Simulation summary

crystal, space group, method, result
Sc4Ir7Sn6, Im-3m, r²SCAN, nearest neighbours (Ir–Sn) 2.65 Å; nearest neighbours (Sc–Ir) 3.02 Å
CoNi4Pd3, "I4/mmm, tetragonal", r²SCAN, field gradient Vzz (Co) 5.28 ×10²¹ V/m²; field gradient's asymmetry (Co) 0.00; quadrupole coupling size (Co) 53.6 MHz; highest NQR line (Co) 11.5 MHz